DFT results

[DFT-PBEsol] ZrPt (Pmma, No. 51): calculated band gap = 0.0 eV; vs measured: ZrPt (Cmcm): band gap 0 eV (a metal, no gap)